| formula | space group | system | method | remark | result |
|---|---|---|---|---|---|
| HfZrO4 | P-1 | interstitial Ti, an ordered alloy | r2SCAN meta-GGA | - | Bader charge on Ti for defect charge state q = -1 1.17 e; Bader charge on Ti for defect charge state q = -2 1.12 e |
| hafnon (hafnium silicate) | - | interstitial titanium atom | r2SCAN meta-GGA | this charge state isn't settled | Bader charge on Ti for defect charge state q = +1 1.39 e |
| Cu2O | Pn-3m | Ti on Cu's site | r2SCAN meta-GGA | - | Bader charge on Ti for defect charge state q = 0 1.64 e |